Calculated properties

SrIr$_2$Sn$_2$ (space group P4/nmm, No. 129), gap: HSE06 by Meep, on r2SCAN+rVV10 => best focus (BF) difference between two pitches on the photomask 5.6 nm, contrast for dense lines and spaces on the mask 97.9 %